Computed values

Compound & Symmetry & Case & Method & Remark & Result \\
\hline
In2GaP3 (indium gallium phosphide) & P3m1 & +1.5% biaxial strain in the (0001) plane & PBEsol & - & orientationally averaged effective hole mass (harmonic average) 0.194 m₀; strain energy per atom 4.607 meV per atom; average in-plane stress (tensile positive) 2.097 GPa \\
ZrTi3O8 (zirconium titanium oxide) & P1 & - & LDA+U & doubtful & orientationally averaged effective hole mass (harmonic average) 1.643 m₀ \\